Simulation summary

Compound; Symmetry; Method; Signed inversion gap at the r2SCAN level (positive if normal, negative if inverted) [eV]
AuBiO2; Immm, orthorhombic; r2SCAN with spin-orbit coupling; 1.04
PdMgTe; F-43m, cubic; r2SCAN with spin-orbit coupling; -1.41
Pt2CsTe3; R-3m, rhombohedral; r2SCAN with spin-orbit coupling; 0.59